Calculated properties

| Formula | Space group | System | Functional | Calculated density [g/cc] | Average nearest-neighbour interatomic distance [Å] | a-axis length [Å] | b-axis lattice constant [Å] | c [Å] | Mean nearest-neighbour (NN) distance of lanthanum for a coordination number of 5 [Å] |
|---|---|---|---|---|---|---|---|---|---|
| orthorhombic BiLaCa | No. 35 | periodic 2/2 multilayer | GGA-PBEsol | 6.587 | 3.209 | 6.667 | 17.40 | 6.745 | 3.327 |